According to SCAN, the (110) surface plane of roquesite (CuInS2) (film thickness 7.8 Å) has an electron affinity χ of 4.30 eV. As measured, CuInS2 (chalcopyrite, I-42d) has an electron affinity of 4.04 eV.
According to PBEsol, the (10-10) surface of MoIr in R-3m (5.5 Å film) has a mean nearest-neighbor separation of 2.642 Å, a slab thickness between the outermost nuclei of 4.510 Å and a shortest interatomic distance of 2.614 Å.